Simulation summary

- OsCaSrH6 (F-43m): PBEsol lowest optical phonon frequency at Γ (imaginary shown as negative) 143.9 cm⁻¹, average electronic part of the relative permittivity 4.590, n∞ (orientational average) 2.143, double refraction (ne − no) 0.000
- HgZnMg2SSe3 (Pm), at 1 GPa: optB88-vdW harmonic mean of the directional hole effective masses 0.305 m0
- BiTi2As (R-3m), on the lattice of Zr2BiAs: PBEsol B0 48 GPa
- CuBa2LiSb2 (P-6m2): r2SCAN volume 30.5 Å3/atom